DFT results

crystal; system; method; remark; net Bader charge of Rb [e]; spin moment of the whole cell (N↑ − N↓) [Bohr magnetons]
one excess Rb atom in organosilicate low-k dielectric (SiCOH) with 1/4 of bridges as CH₂; charge +1 e, most stable site in each amorphous cell, cell-averaged; r2SCAN meta-GGA; the glass is a bond-switching model; 0.93; 0